Simulation summary

Compound, Space group, System, Theory, Remark, Result
VWP2, "Pmc2_1, #26", -, N12, -, DOS near EF (about ±0.2 eV) 0.564 states/eV per atom
Sc3Cu2, "I4/mmm, #139", 4 GPa, HSE06 hybrid DFT, without LO-TO splitting, highest optical phonon frequency at Γ 226 cm⁻¹
BeHgS2, P-4m2, -1.5% uniaxial strain along [001], DD-RSH-CAM, -, theoretical band gap Eg 2.4 eV
MgPd2Ga, "Fm-3m, #225", -, DFT (PBEsol), -, bulk modulus B 140 GPa